## YZnPO in R-3m, no. 166
r²SCAN results
ΔHf: -2.06 eV atom⁻¹